PbNi2Nd4Sb3 (001) surface (Pmm2)
functional: RPBE
RPBE energy barrier for dissociative chemisorption of H2(g): 0.36 eV
DFT-RPBE transition state energy for dissociative chemisorption of H2: 0.36 eV
RPBE energy of H2 fragments coadsorbed on neighboring sites: 0.04 eV

Mg2Pt2BiSb (R3m), (0001) surface
functional: RPBE
remark: on the Mg side of (0001), nearest to Pt
RPBE energy barrier for dissociative chemisorption of H2(g): 0.57 eV
DFT-RPBE transition state energy for dissociative chemisorption of H2: 0.57 eV
RPBE energy of H2 fragments coadsorbed on neighboring sites: -0.12 eV